First-principles data

formula, system, method, remark, intensity-weighted centroid of the harmonic frequencies [cm-1]
(101) surface of α-cristobalite SiO₂ with 4.9 Q³ silanols/nm², "band of the symmetric C-H stretch of CH3 bonded to Al (3 modes per cell) at the reacting site after the step O-SiMe3* + [AlMe2(OiPr)]2 → O-Al2Me3(OiPr)2* + SiMe4 (earlier: SiMe3(NMe2) binds at O-H and loses NMe2 as HNMe2), in-plane cell area of 1.6 nm²", rev-vdW-DF2, such values missed their lab check in r2SCAN+rVV10; the product may have lower forms, 2908